Simulation summary

| Formula | Space group | Theory | Result |
|---|---|---|---|
| Ti3TaN | C2/m | DFT-r2SCAN | Vzz at the Ta nucleus -15.6 ×10²¹ V/m²; Ta-site field-gradient asymmetry parameter 0.55; magnitude of CQ(Ta) 1194 MHz; maximum tantalum nuclear quadrupole resonance (NQR) frequency 248 MHz; Vzz at the N nucleus -0.29 ×10²¹ V/m²; N-site field-gradient asymmetry parameter 0.80 |
| potassium tetratitanate | C2/m | DFT-r2SCAN | B0 78 GPa |
| WHCl6 | P-1 | r2SCAN+U+rVV10 | hole mass 3° off the bc-plane normal 4.5 m0; hole effective mass mh* at 20° from the b* axis 7.7 m0; valence-band hole effective mass at an angle of 16° to c 12 m0 |
| RhIrGa2 | P4/mmm | DFT-r2SCAN | average net Bader charge per Rh atom -0.64 e; average net Bader charge per Ir atom -0.91 e; average net Bader charge per Ga atom 0.77 e |
| Pa2SCl8 | C2/m | r2SCAN+rVV10 shifted to the HSE06 gap | calculated energy difference ΔE (absorption onset minus band gap) 0.01 eV; direct absorption edge (α = 10 μm⁻¹) 2.71 eV; optical absorption coefficient for vertical transitions at a wavelength of 589 nm 0.00 per μm; theoretical maximum power conversion efficiency of a 0.5 μm thick solar cell from direct absorption 9.3 % |
| TlHgZrF7 | Cmcm | r2SCAN shifted to the HSE06 gap | RI at 589 nm (along a) 1.67; nb(589 nm) 1.67; nc(589 nm) 1.65 |
| brannerite-type copper metavanadate | C2/m | DFT-r2SCAN | electron occupation of the 3d subshell per copper atom 9.1; centroid of the occupied Cu 3d PDOS (E_VBM = 0) -2.00 eV; electron occupation of the 3d subshell per vanadium atom 2.9; centroid of the occupied V 3d PDOS (E_VBM = 0) -3.83 eV; electron occupation of the 2p subshell per oxygen atom 4.8; centroid of the occupied O 2p PDOS (E_VBM = 0) -3.05 eV |
| CuCo4GaSe8 | F-43m | r2SCAN shifted to the HSE06 gap | optical absorption coefficient for vertical transitions at a wavelength of 589 nm 34 per μm; theoretical maximum power conversion efficiency of a 0.5 μm thick solar cell from direct absorption 16.0 % |
| Y5Rh4Ir | P4/mmm | DFT-r2SCAN | dNN(Y–Ir) 2.95 angstrom; dNN(Y–Rh) 2.95 angstrom |
| ScHfSi2 | Amm2 | DFT-r2SCAN | B0 132 GPa |
| ScSnTaO6 | P42nm | DFT-r2SCAN | electron occupation of the 5d subshell per tantalum atom 2.3; centroid of the occupied Ta 5d PDOS (E_VBM = 0) -3.89 eV; electron occupation of the 2p subshell per oxygen atom 5.0; centroid of the occupied O 2p PDOS (E_VBM = 0) -2.49 eV |
| copper(I) sulfide | P43212 | DFT-r2SCAN | dNN(Cu–S) 2.27 angstrom |
| β-silver gallium oxide | - | r2SCAN shifted to the HSE06 gap | calculated energy difference ΔE (absorption onset minus band gap) 0.11 eV; direct absorption edge (α = 10 μm⁻¹) 3.75 eV; optical absorption coefficient for vertical transitions at a wavelength of 589 nm 2.8 per μm; theoretical maximum power conversion efficiency of a 0.5 μm thick solar cell from direct absorption 21.7 % |
| KNa2Sn2Br7 | Imm2 | r2SCAN+rVV10 shifted to the HSE06 gap | RI at 589 nm (along a) 2.64; nb(589 nm) 2.34; nc(589 nm) 2.55 |
| VFe4Ir | C2/m | DFT-r2SCAN | site-resolved magnetic moment (V) -1.72 μ_B; site-resolved magnetic moment (Ir) 0.68 μ_B |
| YSc4In5 | P4/mmm | DFT-r2SCAN | Y 4d contribution to N(EF) in states per eV per Y atom 0.75; Sc 3d contribution to N(EF) in states per eV per Sc atom 0.85; In 5s contribution to N(EF) in states per eV per In atom 0.025; In 5p contribution to N(EF) in states per eV per In atom 0.22 |